{"compound": "SnMg2GeO6", "space_group": "R3", "method": "PBEsol", "hole conductivity effective mass (directional harmonic mean) [m_0]": 2.057}